DFT results

When Ba substituting for La in LaMnNP in P4/nmm (1 in 8) is calculated with GGA-PBEsol, the electronic density of states near the Fermi level (within about 0.4 eV) is 0.425 states/eV per atom, the spin polarization around the Fermi energy is -12.27 %, the net μ$_{spin}$ per cell is 11.72 Bohr magnetons and the maximum local spin moment is 1.516 Bohr magnetons.
When the Zr-Ag compound Zr$_{2}$Ag in I4/mmm is calculated with GGA-PBEsol, the electronic density of states near the Fermi level (within about 0.4 eV) is 0.774 states/eV per atom.
We ran r²SCAN+SOC on barium incorporated on the lanthanum sublattice (BaLa) in La-Ga-Al compound LaGa$_{2}$Al$_{2}$ in I4/mmm (on 1 of 9 sublattice sites) and found that its electronic density of states near the Fermi level (within about 0.4 eV) is 0.414 states/eV per atom.
When a neutral Hf vacancy (site 2 of 2) in CaScHf2N4 in Imma (32-atom cell) is calculated with HSE, the electronic density of states near the Fermi level (within about 0.4 eV) is 0.023 states/eV per atom.
When lithium incorporated on the niobium sublattice (LiNb) in A15 niobium-germanium (on 1 of 24 sublattice sites) is calculated with WC, the electronic density of states near the Fermi level (within about 0.4 eV) is 0.959 states/eV per atom.
When magnesium incorporated on the iridium sublattice (MgIr) (site 1 of 2) in Fe-Ir compound FeIr$_{3}$ in P4/mmm (on 1 of 24 sublattice sites) is calculated with r²SCAN, the electronic density of states near the Fermi level (within about 0.4 eV) is 0.883 states/eV per atom, the net μ$_{spin}$ per cell is 0.001 Bohr magnetons and the maximum local spin moment is 3.097 Bohr magnetons.
We ran r²SCAN on molybdenum incorporated on the hafnium sublattice (MoHf) (site 2 of 2) in Hf$_{2}$Zr$_{2}$WC$_{5}$ (hafnium zirconium tungsten carbide) in R3m (on 1 of 6 sublattice sites) (remark: doubtful: the cells may differ in a second way, such as a distortion that only some of them made, so their differences needn't come from the stated change) and found that its electronic density of states near the Fermi level (within about 0.4 eV) is 0.242 states/eV per atom.
We ran SCAN+rVV10 on the neutral iron vacancy (VFe) in Fe-Al compound FeAl$_{2}$ in Fd$\bar{3}$m (24-site supercell) and found that its electronic density of states near the Fermi level (within about 0.4 eV) is 0.445 states/eV per atom, its spin polarization around the Fermi energy is -39.26 %, its net μ$_{spin}$ per cell is 8.941 Bohr magnetons and its maximum local spin moment is 2.149 Bohr magnetons.
We ran HSE on Ti2Si in P31m and found that its electronic density of states near the Fermi level (within about 0.4 eV) is 0.433 states/eV per atom.
We ran r²SCAN+SOC on indium incorporated on the zinc sublattice (InZn) in Ru-Zn compound RuZn$_{6}$ in Fm$\bar{3}$m (on 1 of 24 sublattice sites) and found that its electronic density of states near the Fermi level (within about 0.4 eV) is 0.350 states/eV per atom.
When the neutral tin vacancy (VSn) (site 1 of 2) in Pd-Ag-Sn compound Pd$_{15}$AgSn$_{4}$ in P4/mmm (40-site supercell) is calculated with r²SCAN+SOC, the electronic density of states near the Fermi level (within about 0.4 eV) is 0.649 states/eV per atom.
We ran r²SCAN on Y substituting for Ti in Ti2C in Fd-3m (3.12% Y) and found that its electronic density of states near the Fermi level (within about 0.4 eV) is 0.517 states/eV per atom.
When Ba$_{2}$MgPtO$_{6}$ (barium magnesium platinum oxide) in Fm$\bar{3}$m is calculated with r²SCAN+SOC, the electronic density of states near the Fermi level (within about 0.4 eV) is 0.552 states/eV per atom.
When In substituting for Mo in Mo4AlS8 in F-43m (1 in 8) is calculated with HLE17, the electronic density of states near the Fermi level (within about 0.4 eV) is 0.224 states/eV per atom, the spin polarization around the Fermi energy is -28.86 %, the net μ$_{spin}$ per cell is 0.776 Bohr magnetons and the maximum local spin moment is 0.838 Bohr magnetons.
We ran r²SCAN on the neutral carbon vacancy (VC) (site 4 of 5) in Ti$_{3}$TaWC$_{5}$ (titanium tantalum tungsten carbide) in R3m (40-site supercell) and found that its electronic density of states near the Fermi level (within about 0.4 eV) is 0.269 states/eV per atom.
When O substituting for N (site 3 of 4) in Ta3W3C2N4 in P3m1 (1 in 16) is calculated with GGA-PBEsol, the electronic density of states near the Fermi level (within about 0.4 eV) is 0.238 states/eV per atom.